With r2SCAN+rVV10, we obtain for the reaction SiMe3(NMe2) → SiMe3* + NMe2* (dissociative adsorption) on non-crystalline HfO2 with an adsorbate-free surface (periodic cell with a 1.19 nm² cross section) (remark: one patch of a glass that a learned potential made) a ZPVE correction to ΔE‡ referenced to the adsorbed reactants of -0.03 eV, a zero-point energy correction to the transition-state energy relative to the separated reactants of -0.03 eV, a change in zero-point energy upon adsorption, before any reaction of 0.00 eV and a zero-point correction to the reaction energy (from the separated reactants to the product) of 0.00 eV.